Calculated properties

RPBE//rev-vdW-DF2 gives the H-transfer step from adsorbed C2H6 to the Mo(111) surface, C2H6* → C2H5* + H* an apparent activation barrier, referenced to the gas-phase reactant of 0.93 eV.
RPBE//rev-vdW-DF2 gives the reaction Ru(cymene)(chd)* → Ru(cyclo[C(C(CH3)2)CHCHC(CH3)CHCH])(chd)* + H* on Ru(0001) precovered with 10.1 H per nm² (1.59 nm² cell, chd: 1,3-cyclohexadiene, cymene: p-cymene) (remark: the search may have missed a lower arrangement of the layer; any barrier to entering the layer is left out) an apparent activation barrier, referenced to the gas-phase reactant of 2.05 eV.